Computed values

MgHg3S4 in C2/m was studied in GW (G₀W₀@r²SCAN), where its calculated smallest direct gap equals 1.844 eV.